Calculated properties

- K2NaGeOF5 [I4mm]: QSGW calculated smallest direct gap 8.685 eV
- MgSbSe2I [#12]: PBEsol+D3 (remark: doubtful) hole mass (harmonic mean over directions) 0.716 m_e